First-principles data

Within r2SCAN+rVV10, Sr4Cu2O7 in P21/c, no. 14 is found to have a volume of 13.7 Å³/atom.
AgRhS2 in R3m was studied in r2SCAN+D4, where its density equals 6.37 g/cm³ and its energy above competing phases equals 29 meV/atom.
Ag2Zn2Mo3O12 in P1, no. 1 was studied in r2SCAN+U, where its density equals 5.07 g/cm³ and its energy above competing phases equals 6 meV/atom.
La3Ni2Si2N3 in I4/mmm, no. 139 was studied in PBEsol, where its shear modulus equals 71 GPa and its Young's modulus equals 183 GPa.